{"formula": "cubic gallium phosphide", "case": "Zn incorporated on the Ga sublattice paired with a P monovacancy, charge +1, spin 1/2, about C3v symmetry, nucleus: Ga with 3 P at 2.32 Å, with the most spin, mean of 3 alike", "xc": "PBEsol on HSE06 geometries", "remark": "this charge is never the stable one", "integrated spin magnetization in the atom's Voronoi volume [electrons]": 0.192}